DFT results

## a-InGaZnO4 at a low density of 4.75 g/cm³, Zn atom (bonded to 4 O; 3.67 Å from the defect) at interstitial H (charge +1; as a hydroxyl; nearest metals In at 2.6 Å, In at 2.6 Å, Zn at 3.7 Å, Zn at 3.7 Å and Zn at 3.8 Å)
r2SCAN meta-GGA results
remark: not checked against measurements; a learned potential made the glass; without the cell's charged background, about 0.2 eV higher per unit of positive charge; with the core hole its sign may differ
initial-state zinc 1s core-electron binding energy minus its mean value in the film without defects: -0.38 eV
Zn 1s binding energy shift without final-state effects, relative to the same atom in the absence of the defect: -0.10 eV